With DFT (r2SCAN), we obtain for interstitial S ($\mathrm{S_{i}}$) diffusion in ruthenium (Ru) (P6$_3$/mmc, no. 194) (at the highest saddle for diffusion within the (001) plane, S next to 7 Ru) a minimum S-Ru distance of 2.03 Å, a d(S–nearest ideal Ru site) of 1.50 Å and a jump length λ of the sulfur atom of 1.61 Å.